First-principles data

| formula | space group | case | functional | remark | result |
|---|---|---|---|---|---|
| Nb-W compound NbW3 | Fm-3m | - | PET-MAD-S 1.6 (machine-learned potential) | - | B0 202 GPa |
| InGaAlAs3 (indium gallium aluminum arsenide) | P3m1 | neutral As_In defect, 24-atom supercell, elemental reference states | DFT (PBEsol) | - | formation enthalpy 1.4 eV |
| In3Ga2P4As | Cm | Si_P defect (site 2 of 4), site fraction 1/12 | PET-OMat-S (machine-learned potential) | - | substitutional energy 1.2 eV |
| NbW2MoS8 (niobium tungsten molybdenum sulfide) | P3m1 | neutral Va_W defect (site 1 of 2), 36-atom supercell, elemental reference states | PET-OMAD-S (machine-learned potential) | doubtful: it includes the strain energy of another functional's geometry | formation enthalpy 6.1 eV |
| Hf2TiZr3N4 (hafnium titanium zirconium nitride) | Cm | - | PET-OMat-S (machine-learned potential) | - | aggregate shear-wave velocity VS 2.813 km s⁻¹; Debye temperature (elastic) 390.0 K |
| SrPbBa2Ti4O12 | I4/mmm | - | DFT (PBE) | doubtful: it includes the strain energy of another functional's geometry | ΔHf -2.9 eV atom⁻¹ |
| LaScTe (lanthanum scandium telluride) | - | thin (100)-oriented layer, thickness: approx. 9 Å, indexing: ordered cell, substitution: Ta for outermost Sc | DFT (PBE) | - | average nearest-neighbor distance 2.918 Å; height difference Δz between the highest and lowest atoms 7.549 Å; separation between a replacement atom and the closest atom in the rest of the thin film 2.815 Å |
| Sn5SiGe6 | P31m | - | GFN1-xTB (tight binding) | - | B0 68 GPa |